Calculations on KNaBi8O12I2 in Immm with DFT-r2SCAN yield a volume of 25.7 Å³/atom.
With DFT-PBE, we obtain for CuAu-ordered Ga2SbAs in P-4m2 a shear modulus (Hill average) of 33.14 GPa, a Young's modulus (Hill average) of 81.81 GPa and an energy of mixing from GaSb and GaAs in the F-43m structure of 30.56 meV/atom.